Within r²SCAN, RhSbS (space group Pca21) is found to have a computed spin-orbit-corrected direct band-gap energy of 1.33 eV.
Within r2SCAN+rVV10, TlHgO (space group C2/m) is found to have a computed spin-orbit-corrected direct band-gap energy of 1.27 eV.
Within r²SCAN, Cs2ZrW3O12 (space group C2) is found to have a computed spin-orbit-corrected direct band-gap energy of 3.36 eV.
Within r²SCAN, TlAgTiF6 (space group P3) is found to have a computed spin-orbit-corrected direct band-gap energy of 3.34 eV.
C7H6AgI2NS (space group P21/c) was studied in r2SCAN+rVV10, where its computed spin-orbit-corrected direct band-gap energy equals 1.86 eV.
Within r2SCAN+rVV10, NaCd2GaTe4 (space group I-42m) is found to have a computed spin-orbit-corrected direct band-gap energy of 1.20 eV.
Within r2SCAN+rVV10, CaAgSb (space group P21/m) is found to have a computed spin-orbit-corrected direct band-gap energy of 0.30 eV.
Within r²SCAN, CsHgPO4 (space group Pnma) is found to have a computed spin-orbit-corrected direct band-gap energy of 3.02 eV.